According to PBEsol ΔSCF on r2SCAN+rVV10 geometries, a C atom (bonded to 3 H and C, and to Hf of the surface) of intact adsorbed AlMe2(OiPr) on HfO2(-111) (monoclinic, fluorinated, F coverage 18.3 nm⁻²) (coverage 0.76 per nm²) (remark: its lab check passed, but had no case like this; the surface is metastable, as it has a lower form; a bond of the surface opens) has a C 1s core-level binding energy (CLBE, from the surface's pre-adsorption vacuum level, aligned to one measured peak) of 292.22 eV.

According to r2SCAN on HSE06 geometries, a complex of a cadmium-for-gallium substitution and an iron-for-gallium substitution in gallium mononitride (GaN) (charge -1, spin 5/2, about Cs symmetry, nucleus: Ga with 4 N at 1.94 to 1.95 Å, 3.17 Å from the atom with the most spin, mean of 2 alike, the lower in isotropic coupling's size of 2 such) (remark: the isotropic part lacks core polarization; in a test radical the isotropic part was over 25% off the all-electron value) has an isotropic hf interaction constant a of ⁶⁹Ga of 6.82 MHz and a b(⁶⁹Ga) (axial hf term, A∥ = a + 2b) of 0.87 MHz.

At the r²SCAN level, a Ga atom (bonded to 4 O; 3.20 Å from the defect) at an O vacancy holding one H (charge +1; as H on metal; the missing O was bonded to 2 In, 1 Ga and 1 Zn; nearest metals Ga at 1.6 Å, Zn at 2.1 Å, In at 2.4 Å, In at 2.5 Å and Ga at 3.2 Å) in amorphous InGaZnO_x (In/Ga/Zn molar ratio 4/1/1) (remark: such values missed their lab check; a learned potential made the glass) shows a ⁷¹Ga quadrupolar coupling constant C_Q of 17.4 MHz and an electric field gradient asymmetry parameter of 0.19.

According to r²SCAN, interstitial O at the (11-21)[1-100] symmetric tilt grain boundary in hcp Ti (one O atom per 0.25 nm² of boundary, pulled along its normal at 0 K with the lateral lattice held, 36-site bicrystal 5.1 Å across at its narrowest with boundaries 13 Å apart, strain counted from the clean bicrystal's length, tension positive) (remark: a lower structure of the boundary may exist; the cell's two boundaries interact; the boundary hardly binds this guest, so it's unlikely to reach this coverage; a rearranged structure's, as it has already given way in part) has a stress along the loading direction at 12% strain of 14.5 GPa, a stress along the loading direction at 15% strain of 16.1 GPa, a stress along the loading direction at 18% strain of 17.4 GPa, a stress along the loading direction at 21% strain of 16.2 GPa, a stress along the loading direction at 24% strain of 17.2 GPa and a stress along the loading direction at 27% strain of 17.8 GPa.

According to GGA-PBEsol, the band of the Hf-O stretch of O bonded to C and Hf (mixed with the Hf-C stretch of CH3 bonded to Hf; one mode per cell) at the reacting site after the step O-H* + Hf(MeCp)2Me(OMe) → O-Hf(MeCp)Me(OMe)* + MeCpH on α-cristobalite SiO2(101) with a single-silanol density of 4.9 nm⁻² (1.6 nm² cell) (remark: not checked against measurements; the product may have lower forms) has an IR intensity per cell with the field normal to the surface of 5.1 km/mol.

At the HSE level, a Ge dangling bond (backed by two Si and one Ge) with added OH near the interface of SiO2 on relaxed Si0.5Ge0.5(001) (1.4 Å into the Si0.5Ge0.5 from interface 1) (remark: one site in one model; the site was built around H, so may be tight; a lower structure may be missing; its depth differs with its charge; not checked against measurements) shows a passivation ΔE referenced to molecular O2 and H2, midgap Fermi level of Si0.5Ge0.5, negative if exothermic of -3.02 eV and a ΔE_r of passivation by H2O releasing 1/2 H2 (ΔE_r < 0 exothermic), E_F = midgap of Si0.5Ge0.5 of -0.40 eV.

At the r²SCAN level, interstitial Ru in amorphous CaMgSi2O6 (charge 0, mean over cells) (remark: a learned potential made the glass) shows an atoms-in-molecules charge of Ru in the pre-migration state of 0.23 e, a total magnetic moment in the initial state of migration of 1 Bohr magnetons, a NN distance of Ru (initial state, IS, of the migration path) of 2.06 Å and a lattice strain energy of the amorphous network before the migration jump of 5.53 eV.

At the HISS level, chlorine interstitial defect in amorphous In-Ga-Zn oxide of metal composition In:Ga:Zn = 5:1:6 (mean over sites, Fermi level at the conduction band minimum, against ½Cl2) (remark: a learned potential made the glass; not checked against measurements) shows a formation energy at charge -1 of -1.11 eV.

At the HSE06//r2SCAN+rVV10 level, the pristine monoclinic WO3(001) slab after swapping 2.8 O atoms per nm² for 2 Cl atoms each (1.08 nm² cell) shows a vacuum-referenced VBM of the slab's upper half of -8.60 eV and a lowest unoccupied state in the upper half of the slab, referenced to the vacuum level of -6.48 eV.

According to CCSD(T)//ωB97X-D3(BJ), the gas-phase dissociative ionization e⁻ + SiMe2Ph → SiMePh + CH3⁺ + 2 e⁻ (remark: not checked against measurements) has a minimum energy thermochemically required for the reaction at 0 K of 12.41 eV.

According to transition-state theory on RPBE with rev-vdW-DF2's prefactor, a single Cl adatom on bare RuO2(110) (remark: the same calculation in r2SCAN+rVV10 missed its lab check on barriers; the slab's magnetism may be an artefact) has a single-path hopping rate in the most favourable direction at 25 °C of 820 s⁻¹, a single-path hopping rate in the most favourable direction at 100 °C of 67000 s⁻¹, a single-path hopping rate in the most favourable direction at 250 °C of 1e+07 s⁻¹ and a single-path hopping rate in the most favourable direction at 400 °C of 1.6e+08 s⁻¹.

At the r2SCAN + transition-state theory level, oxygen interstitial defect in a-Ga-Zn-O, Ga/Zn = 1/1 (mean over sites) (remark: a learned potential made the glass; not checked against measurements; a lower hop is often missed; leaves out hops that are too fast for the theory, which lowers the mean) shows a log10(rate/s⁻¹) of the lowest-barrier onward hop of the spare oxide ion, q = -2, T = 100 °C of 1.4, a log10(rate/s⁻¹) of the lowest-barrier onward hop of the spare oxide ion, q = -2, T = 250 °C of 4.7 and a log10(rate/s⁻¹) of the lowest-barrier onward hop of the spare oxide ion, q = -2, T = 400 °C of 6.6.

According to rev-vdW-DF2, TiBr4 adsorbed on Al-terminated γ-TiAl(110) precovered with 17.5 Al per nm² (1.37 nm² cell) (remark: this method missed its lab check on clean surfaces) has a chemisorption or physisorption energy (negative if bound) of -1.70 eV and a change in adsorption energy relative to the clean surface (positive = weaker binding) of 0.69 eV.

According to HSE, a complex of a lithium-for-gallium substitution and a silicon-for-gallium substitution in β-gallia (charge +1, spin 1, on the Ga site with 4 O at a mean 1.84 Å and the Ga site with 4 O at a mean 1.84 Å, about C1 symmetry, nucleus: Ga with 6 O at 1.93 to 2.07 Å, 2.03 Å from the atom with the most spin) (remark: the isotropic part lacks core polarization) has an isotropic hf interaction constant a of ⁶⁹Ga of -31.4 MHz and a b(⁶⁹Ga) (axial hf term, A∥ = a + 2b) of -0.41 MHz.

At the B3LYP-D4/C-PCM with no outer waters level, aqueous [Rh(NH2OH)(H2O)5]³⁺ (octahedral, singlet, ligand bound by 1 amine N, protonated at O on N; ligand, in any protonation state: hydroxylamine) shows a highest normal-mode frequency (harmonic) of 3770 1/cm.

According to r2SCAN+rVV10, a single Cu adatom on Ag(111) under 1.5% of biaxial tension has a distance to the closest Ag atom at the energetically most favorable site of 2.52 Å, a Δz from the clean surface's topmost atom, at the most stable binding site of 1.83 Å, a Bader charge at the lowest-energy site of 0.04 e, an adatom local spin magnetic moment, magnitude, by Hirshfeld analysis at the energetically most favorable site of 0.00 Bohr magnetons and a hcp versus fcc hollow energy difference, hcp minus fcc of 0.010 eV.

According to transition-state theory on RPBE with r2SCAN+rVV10's prefactor, a single Au adatom at an A step (with a square microfacet) of Os(0001) (remark: the same calculation in r2SCAN+rVV10 missed its lab check on barriers) has a k_edge per path for hopping along the step foot (T = 25 °C) of 250000 s⁻¹, a k_edge per path for hopping along the step foot (T = 100 °C) of 6.6e+06 s⁻¹, a k_edge per path for hopping along the step foot (T = 250 °C) of 2.8e+08 s⁻¹ and a k_edge per path for hopping along the step foot (T = 400 °C) of 2.2e+09 s⁻¹.

According to r²SCAN, a Ga atom (bonded to 4 O; 2.39 Å from the defect) at interstitial H (charge -1; as H on metal; nearest metals Ga at 1.5 Å, Ga at 2.4 Å, Ga at 2.6 Å, Ga at 3.0 Å and Ga at 3.1 Å) in amorphous Ga-Zn oxide (Ga:Zn = 5:1) (remark: such values missed their lab check; a learned potential made the glass; usually not the lowest form at this charge) has a ⁷¹Ga quadrupolar coupling constant C_Q of -9.9 MHz and an electric field gradient asymmetry parameter of 0.72.

At the B2GP-PLYP-D3(BJ)//ωB97X-D3(BJ) level, the gas-phase ion-pair formation e⁻ + W(NtBu)(NMe2) → W(NtBu)⁻ + NMe2⁺ (rearranged) + e⁻ (remark: not checked against measurements; a ground state's spin is unsure) shows a minimum energy thermochemically required for the reaction at 0 K of 8.79 eV.

According to rev-vdW-DF2, the reaction Al(N(CH3)2)2(CH3O)* → Al(N(CH3)2)2* + CH3O* on Al-terminated D023-ZrAl3(110) (remark: this method missed its lab check) has an energy barrier for the surface reaction from the adsorbed initial state of 0.76 eV and a transition-state energy relative to the gas-phase reactant of -2.68 eV.

According to r2SCAN-D4//ωB97X-D3(BJ), an intermediate of the gas-phase ligand exchange Ir(acac)(cod) + Al(CH3)3 → Ir(CH3)(cod) + Al(acac)(CH3)2 (singlet, with both the old and the new bonds; acac: acetylacetonate, cod: 1,5-cyclooctadiene) (remark: not checked against measurements) has a H − H(separated reactants) at 298 K of -93.6 kJ mol⁻¹.

At the LAK ΔSCF on r2SCAN geometries level, a Ga atom (neighbours O at 1.81, 1.83, 1.89 and 1.91 Å; nearest metal Ga at 2.63 Å; 2.86 Å from the defect) at an O vacancy (charge +2; the missing O was bonded to 2 In, 1 Ga and 1 Zn; nearest metals Zn at 2.3 Å, In at 2.5 Å, In at 2.7 Å, Ga at 2.9 Å and In at 3.1 Å) in amorphous InGaZnO_x (In/Ga/Zn molar ratio 3/1/1) (remark: not checked against measurements; a learned potential made the glass; without the cell's charged background, about 0.2 eV higher per unit of positive charge) shows a ΔE_B(Ga 2p) with respect to the pristine-film Ga average of 0.23 eV.

At the r²SCAN level, an O atom (bonded to 3 Ga; 2.48 Å from the defect) at an O vacancy (charge +2; the missing O was bonded to 2 Ga and 1 Zn; nearest metals Ga at 2.3 Å, Zn at 2.3 Å, Ga at 2.4 Å, Ga at 3.1 Å and Ga at 3.4 Å) in a-GaZnO (Ga:Zn = 2:1) (remark: not checked against measurements; a learned potential made the glass; without the cell's charged background, about 0.2 eV higher per unit of positive charge; with the core hole its sign may differ) shows an initial-state ΔBE(O 1s) vs. the O mean in the defect-free film of 1.10 eV and a defect-induced initial-state shift in the O 1s binding energy of the same atom of 1.07 eV.

At the r2SCAN+rVV10 level, Y,Ta-codoped polar orthorhombic Hf0.5Zr0.5O2 (Pca2₁) with 6.25% Y and 6.25% Ta on the cation sites ((001) film at -2% biaxial strain, one quasi-random Hf14Zr14Y2Ta2O64 cell, uniform polarization reversal through the tetragonal structure) shows a V‡ per cation site of 32.80 Å3 and a calculated VBM–CBM gap (at the transition state) of 4.28 eV.

At the harmonic transition-state theory on optB88-vdW//rev-vdW-DF2 level, the reaction Ni(Me-amd)2* → Ni(Me-amd)* + Me-amd* on Ni/Si-terminated NiSi(111) precovered with 7.8 Ni per nm² (1.54 nm² cell, Me-amd: N,N'-dimethylacetamidinate) (remark: the same calculation in rev-vdW-DF2 missed its lab check on clean surfaces' barriers; the saddle has no imaginary mode on a rigid slab; may be too fast, as any rise to the separated fragments isn't counted) shows a reactive sticking coefficient at 300 °C (log10) of 0.0.

According to a mean-field microkinetic model on r2SCAN+rVV10//rev-vdW-DF2 (worse than guessing on published processes), thermal ALD of CuAl2 on Al-terminated θ-CuAl2(001) from [Cu(iPr-amd)]2, then AlH(CH3)2 (doses: 10 Pa for 2 s then 100 Pa for 10 s, with 5 s purges, iPr-amd: N,N'-diisopropylacetamidinate) (remark: this model missed its lab check; the precursor already loosens a ligand as it lands; the model has no sink for the precursor's carbon, so any that stays limits growth; saturation is unsure, as dense layers rebuild the surface; the cycles deposit an excess of the co-reactant's metal, off the film's composition, with solid AlN favoured; the co-reactant alone keeps depositing its own metal) has a net Al deposition per ALD cycle at 200 °C of 85000 atoms/nm² and a net Cu deposition per ALD cycle at 200 °C of 0.21 atoms/nm².

According to RPBE, interfacial S replacing Si in the CSL-matched interface of bcc Ta(110) with B20 CoSi(001) (one solute atom per 1.15 nm², matched at 6:15 surface cells, rotated by 1°, Ta strained by 2.7% and -3.2%) (remark: not checked against measurements; an idealized interface, with no sites tried inside the Ta; the interface was relaxed in a higher electronic state) has a solute segregation energy to the energetically preferred site from a substitutional site in bulk CoSi (negative if bound) of -1.58 eV.

At the PBE0-D3(BJ)//ωB97X-D3(BJ) level, the gas-phase dissociative ionization e⁻ + PtCl2(cod) → PtCl2⁺ + cod + 2 e⁻ (cod: 1,5-cyclooctadiene) (remark: not checked against measurements) shows a minimum energy thermochemically required for the reaction at 0 K of 13.82 eV.

At the RPBE//r2SCAN+rVV10 level, the reaction Ca(CO)* + CO(g) → Ca(CO)2* at a top Ca atom (originally bonded to 7 F) on CaF2(111) (1.52 nm² cell) (remark: not checked against measurements; a state may be metastable) shows a reaction energy of the ligand's uptake of 2.86 eV.

At the HSE06 (partly with r2SCAN force constants) + T-matrix and Boltzmann transport level, an iridium-for-aluminum substitution in aluminium nitride (AlN) (charge -1, 3 unpaired electrons, no free-carrier scattering, 1e20 defects/cm³) (remark: the same calculation in r2SCAN missed its lab check on dopants that give free carriers; leaves out scattering by the defect's spin or reorientation) shows a mode-averaged phonon scattering rate at 2 THz due solely to defect-induced mass disorder of 8.5 ns⁻¹, a mode-averaged phonon scattering rate at 3 THz due solely to defect-induced mass disorder of 170 ns⁻¹, a mode-averaged phonon scattering rate at 4 THz due solely to defect-induced mass disorder of 510 ns⁻¹, a mode-averaged phonon scattering rate at 6 THz due solely to defect-induced mass disorder of 84 ns⁻¹, a mode-averaged phonon scattering rate at 8 THz due solely to defect-induced mass disorder of 58 ns⁻¹ and a mode-averaged phonon scattering rate at 12 THz due solely to defect-induced mass disorder of 76 ns⁻¹.

According to GGA-PBEsol, an individual C atom on the (0001) surface of Hf has a hcp versus fcc hollow energy difference, hcp minus fcc of -0.431 eV.

At the r2SCAN+rVV10 level, the band of the rock of CH3 bonded to Si (mixed with the antisymmetric Si-C stretch of CH3 bonded to Si; the 3rd highest in wavenumber of 3 such; one mode per cell) at the reacting site before the step O-SiMe3* + ZnEt2 → O-ZnEt* + SiMe3Et (earlier: SiMe3(NMe2) binds at O-H and loses NMe2 as HNMe2) on hydroxylated α-Al2O3(0001) slab bearing 15.3 bridging OH per square nanometer of surface (1.4 nm² cell) (remark: not checked against measurements) shows an IR intensity per cell with the field normal to the surface of 0.4 km/mol.